First-principles data

We ran HSE06 on the (001) surface plane of orthorhombic scandium(III) sulfide (Sc$_{2}$S$_{3}$) (#70) (5.5 Å thin film) and found that its electron affinity (EA) is 3.36 eV.
We ran r2SCAN on an orthorhombic Cu$_{2}$SiS$_{2}$Se(010) slab (#44) (5.5 Å thin film) and found that its electron affinity (EA) is 4.04 eV.
When a Te substitutional on S in a sheet of hafnium disulfide (HfS$_{2}$) (1 in every 24 substituted) is calculated with r2SCAN, the electron affinity (EA) is 5.04 eV.
We ran r2SCAN on a nanosheet of monoclinic AsSeCl (#12) (3 layers thick) and found that its electron affinity (EA) is 4.83 eV.
When the (11-20) surface of NaBeP (P63/mmc) (9.2 Å film) is calculated with r2SCAN+D4, the electron affinity (EA) is 2.78 eV.
When the (11-20) surface of Ga3Al2N3P2 (R3m) (5.1 Å film) is calculated with EV93, the electron affinity (EA) is 3.71 eV.
When a nanosheet of orthorhombic CoTeMoO$_{6}$ (#18) (2 layers thick) is calculated with r2SCAN+rVV10 (remark: not the ground state), the electron affinity (EA) is 4.93 eV.
We ran SOGGA on a sheet of CaTlI3 (P21/m) (4 layers) and found that its electron affinity (EA) is 2.76 eV.
When a hexagonal CsY$_{2}$TlSe$_{4}$(11$\bar{2}$0) slab (#187) (6.2 Å thin film) is calculated with PBEsol, the electron affinity (EA) is 2.68 eV.
When a perovskite yttrium scandate(001) slab (10.8 Å thin film) is calculated with r2SCAN+D3(BJ), the electron affinity (EA) is 1.78 eV.
We ran PBEsol on a tetragonal AuGaSe$_{2}$(101) slab (#84) (13.2 Å thin film) and found that its electron affinity (EA) is 4.04 eV.
We ran HSE06 on Ti substituting for V in a sheet of V2CdBr6 (1 in 10) and found that its electron affinity (EA) is 3.04 eV.